DFT results

rhombohedral cadmium metastannate (R32), at p = 5 GPa by PBEsol => hole effective mass (harmonic mean over directions) 1.534 m_0
ZrMoCoSi2 (I-4m2), -0.5% biaxial strain in the (001) plane by PBEsol => mean atomic volume 15 Å^3/atom